At the r2SCAN+rVV10 level, the reaction HBr(g) → Br(surface) + 1/2 H2(g) on Br-covered Pt(111) at a coverage of 3.7 Br atoms/nm², starting from the clean surface (surface area of 0.80 nm² per cell) (remark: this method missed its lab check; r2SCAN+rVV10's magnetism here may be an artefact) shows an avg. reaction energy, zero to current coverage of -1.16 eV. At the RPBE level, Σ3 [11̄0]((552)/(112)) asymmetric tilt GB of fcc Rh (remark: not checked against measurements) shows an ideal work of separation of 3.67 J/m². According to r2SCAN+rVV10, MoO₂Cl₂ on unpassivated, bare Ru(0001) (coverage 0.99 per nm², reacted: split into MoO2Cl (on Ru) and Cl (on Ru), 1 Mo-Cl bond opened) (remark: this method missed its lab check; other products may be lower) has an E_ads for reactive adsorption from the gas phase (negative if exothermic) of -4.15 eV. According to binary-encounter-Bethe (BEB) theory on Hartree-Fock orbitals with an ωB97M-V threshold, gaseous HfCp(NMe2)3 (name: (cyclopentadienyl)tris(dimethylamido)hafnium) (remark: not checked against measurements; Hartree-Fock's electronic state may differ from DFT's) has a σ_max (total electron-impact ionization) of 38.2 Å² and a position of the maximum in the electron ionisation cross-section of 75 eV. According to DD-PBE0 on HSE06 geometries, an Au interstitial in β-trisilicon tetranitride [#176] (net charge -2, electron spin 1/2, roughly Cs local symmetry) (remark: this charge is never the stable one) has a combined contribution of all gold atoms to the net spin magnetisation of 0.09 electrons, a combined contribution of all nitrogen atoms to the net spin magnetisation of 0.37 electrons and a combined contribution of all silicon atoms to the net spin magnetisation of 0.54 electrons. According to HSE06 on r2SCAN geometries, an O atom (bonded to 3 In; 2.63 Å from the defect) at an O vacancy holding one H (charge +1; as H on metal; the missing O was bonded to 1 In, 1 Ga and 1 Zn; nearest metals Ga at 1.8 Å, In at 2.1 Å, Zn at 2.4 Å, In at 3.2 Å and Zn at 3.3 Å) in amorphous In-Ga-Zn oxide (In:Ga:Zn = 4:2:3) (remark: such values missed their lab check; a learned potential made the glass) has a NQCC C_Q for ¹⁷O of 4.96 MHz. According to DFT-r2SCAN, H_i in low-density a-InGaZnO₄ (ρ = 5.53 g/cm³) (structure 6, 168 atoms per cell, E_F = E_C, μ = ½E(H₂)) (remark: a learned potential made the glass; the activation energy is too high, to judge by measurements) has an E_form,min + E_mig (long-range), charge +1 of 0.33 eV. At the HISS level, fluorine incorporated in place of oxygen in an amorphous oxide of In, Ga and Zn in the atomic ratio 5:1:3 (remark: a learned potential made the glass; not checked against measurements; some sites trap no further electrons; some of its traps are shallow in r2SCAN, and may ionise in a larger cell) shows a site-to-site standard deviation of the +1/-1 thermodynamic transition level of 0.34 eV. At the harmonic transition-state theory on r2SCAN+rVV10//rev-vdW-DF2 level, the dissociation step Mo(NH₂)Br₄(ad) → MoBr₄(ad) + NH₂(ad) on β-Mo₂N(001) with mixed Mo/N termination (remark: the same calculation in rev-vdW-DF2 missed its lab check on barriers; may include the slab's own magnetism) shows a log10(k_f/s⁻¹) at 200 °C of 1.4, a log10(k_f/s⁻¹) at 300 °C of 3.4, a log10(k_f/s⁻¹) at 400 °C of 4.8 and a log₁₀(k_−1/s⁻¹), reverse step, per site with θ = 1 for each reacting adsorbate, T = 300 °C of -1.4. According to DFT-r2SCAN, the complex formed by a missing As atom and a H interstitial in CuAu-I ordered InGaAs₂ (In and Ga in alternate (001) planes (the real alloy is mostly random), charge 0, Cs symmetry, atom: the defect's H, with 1 Ga as neighbours) (remark: the structure may be metastable in r2SCAN) has a highest single-atom vibrational wavenumber with all other atoms frozen of 1869 cm^-1, an Einstein wavenumber along the intermediate principal axis (all other atoms fixed) of 506 cm^-1 and an Einstein-oscillator wavenumber ν̃_E for one atom vibrating along its axis of smallest force constant in an otherwise rigid lattice of 483 cm^-1. At the DFT-r2SCAN level, Cl substituting for Al at the metastable form of the coincidence interface of Al3Sc(111) with N-terminated wurtzite AlN(000-1) (substituting for Al 3.2 Å from the interface plane, one solute atom per 1.16 nm², matched at 4:13 surface cells, rotated by 13.9°, AlN strained by 3.2% and 3.2%) (remark: not checked against measurements; an idealized interface, with no sites tried inside the AlN; the clean interface may be only metastable; the solute relaxes over 1 Å off that site) shows an E_seg vs. substitutional solute in bulk Al₃Sc (E_seg < 0: segregation favored) of -2.21 eV. According to r2SCAN with HSE06 band edges, Zn at the Ge position in zinc-blende GeSi [#216] (remark: a further charge may be stable) has a highest thermodynamically stable charge state of 0.00 e and a minimum stable charge state of -2 e. At the B2GP-PLYP-D3(BJ)//ωB97X-D3(BJ) level, gaseous Ru(allyl)2 (name: bis(allyl)ruthenium) (remark: not checked against measurements; a ground state's spin is unsure) shows a vertical ionization potential of 7.08 eV, a first adiabatic ionization energy of 6.61 eV and an AEA of 1.17 eV. At the HSE06 on r2SCAN+rVV10 geometries level, orthorhombic antipolar HfO₂ (space group No. 61, Pbca) containing lanthanum on 6.25% and molybdenum on 3.12% of its cation sites (zero pressure, one Hf₂₉La₂MoO₆₄ SQS) (remark: not checked against measurements) shows a theoretical E_gap (counting any defect levels) of 3.11 eV. According to optB88-vdW//r2SCAN+rVV10, the reaction C4H9S* → C4H8 + SH* at a full inhibitor layer of butanethiol (bound by BuSH + OH* → C4H9S* + H2O; 4.1 per nm²) on amorphous MoO3 with 4.1 OH per nm² (a model of molybdenum's native oxide) (1.46 nm² cell) (remark: r2SCAN+rVV10 missed its lab check on layers' densities and losses; its electronic state is in doubt; may be too low, as electrons probably enter the slab's coarsely sampled conduction band; one patch of a glass that a learned potential made) has an activation energy (E_act) of 2.09 eV. According to ωB97M-V/SMD//B3LYP-D4, the aqueous oxidation of the Si-C bond of Si(OH)3-CH2SiH3 (a cluster model of SiC or SiCO) by H2SO5 (microsolvated by 3 additional waters, 1 M etchant with its components preassociated, oxidation via a stepwise route) (remark: this method missed its lab check; probably too high, as this functional overestimates saddles with a long O-O bond) has a Gibbs energy of the second transition state relative to the separated reactants (C-O forms, Si-C breaks, O-O breaks and H transfer, 25 °C) of 148.5 kJ/mol. According to ωB97M-V//ωB97X-D3(BJ), the gas-phase dissociative ionization e⁻ + Fe(CO)3(NMe3) → Fe(CO)3 + NMe3⁺ + 2 e⁻ (remark: not checked against measurements) has a thermochemical threshold at 0 K of 9.06 eV. At the r2SCAN-D4//PBE0-D3(BJ) level, the gas-phase reaction ZnH(OtBu) → Zn + tBuOH (remark: not checked against measurements) shows an enthalpy change of the reaction at 298 K of 48.4 kJ mol⁻¹. According to rev-vdW-DF2//r2SCAN+rVV10, C₂H₄ on Si(100)-(2×1) where every dimer carries one NH₂ on one atom and one H on the other, the NH₂ always on the same side of the row (coverage 0.85 per nm², reacted: 2 of its C on 1 Si, inserted into a surface bond, and in the surface 1 Si-Si bond opened) (remark: not checked against measurements; other products may be lower) has an E_ads for reactive adsorption from the gas phase (negative if exothermic) of -1.17 eV. According to harmonic transition-state theory on optB88-vdW//rev-vdW-DF2, the reaction Ta(HI)N* → TaN* + HI* on N-terminated ε-TaN(10-11) (remark: the same calculation in rev-vdW-DF2 missed its lab check on barriers; the saddle is mainly another motion than the bond's breaking; further bonds break past the saddle) has a log10(k_f/s⁻¹) at 200 °C of 8.2, a log10(k_f/s⁻¹) at 300 °C of 9.1, a log10(k_f/s⁻¹) at 400 °C of 9.7 and a log₁₀(k_−1/s⁻¹), reverse step, per site with θ = 1 for each reacting adsorbate, T = 300 °C of 6.3. At the r2SCAN on r2SCAN+rVV10 geometries level, an F atom (bonded to Al) of gaseous fluorodimethylaluminium (AlMe2F) (free molecule) shows an atoms-in-molecules (AIM) charge on F in the ground state of -0.86 e and a Bader charge of F with the core hole (hole charge included) of 0.00 e. According to r2SCAN-D4//ωB97X-D3(BJ), the gas-phase dissociative ionization e⁻ + C2F5CH=CH2 → C2F5 + C2H3⁺ + 2 e⁻ (parent molecule: 3,3,4,4,4-pentafluoro-1-butene) has a thermochemical threshold at 0 K of 12.92 eV. According to PBEsol + non-self-consistent spin-orbit coupling on rescaled r2SCAN geometries, a free-standing 1.21 nm diameter [2-1-10] nanowire of WC [P-6m2] (32 atoms per repeat, as W16C16, 300 K, current along the wire) (remark: not checked against measurements; functionals differ widely on its moments; its moments gain little, and may vanish with more k-points; run without spin, though it may be magnetic) has a ballistic quantum conductance at ΔE_F = -0.2 eV of 6.24 G₀, a ballistic quantum conductance at ΔE_F = -0.1 eV of 6.32 G₀, a ballistic quantum conductance at ΔE_F = +0.1 eV of 7.66 G₀ and a ballistic quantum conductance at ΔE_F = +0.2 eV of 7.54 G₀. At the HSE06-D3//r2SCAN+rVV10 level, Hf(OiPr)4 adsorbed on amorphous SiO2 with 2.1 OSiMe3 and 2.1 OH per nm² (coverage 0.69 per nm², reacted: split into HfSiC12H30O4 (with C3H9OSi from the surface, on O) and C3H7O (on Si), 1 Hf-O bond opened) (remark: not checked against measurements; one small patch, and a learned potential made the glass; counts from the monomer, though the vapour can be largely dimers; the surface is metastable, as it has a lower form; other products may be lower) shows an E_ads for reactive adsorption from the gas phase (negative if exothermic) of -1.08 eV.